DFT results

chalcopyrite copper gallium sulfide, -2% [110] uniaxial strain | HSE | calculated energy gap: 2.2 eV [experiment: unstrained CuGaS2 (chalcopyrite, I-42d): band gap 2.38 eV (298 K)]
NaBrF₆ [R3̄m] | RS-DDH | calculated energy gap: 6.9 eV